Simulation summary

BiScO₃ (bismuth scandium oxide) (R-3) was studied in SG4, where its theoretical VBM–CBM gap equals 2.31 eV.